r2SCAN+D3(BJ) run on Bi2As3P3S12 (#6) (remark: doubtful: the cell and its end members may not have kept one structure) finished: enthalpy of mixing ΔH_mix from the P21/m end members BiAs3S6 and BiP3S6 = 4.501 meV per atom
LDA run on BiAs2PS6 (#6) (remark: doubtful: it includes the strain energy of another functional's geometry) finished: enthalpy of mixing ΔH_mix from the P21/m end members BiAs3S6 and BiP3S6 = -0.302 meV per atom